Calculated properties

An O atom (bonded to 1 In and 3 Zn; 2.57 Å from the defect) at an O vacancy (charge 0; the missing O was bonded to 2 In and 1 Zn; nearest metals Zn at 1.7 Å, In at 1.9 Å, In at 2.4 Å, Zn at 2.9 Å and Zn at 3.1 Å) in a-InGaZnO4 (cooling rate 270 K/ps) was studied in r2SCAN (remark: such values missed their lab check; a learned potential made the glass), where its ¹⁷O quadrupole coupling C_Q (eQV_zz/h) equals -2.66 MHz and its asymmetry ηQ of the quadrupole coupling tensor equals 0.79.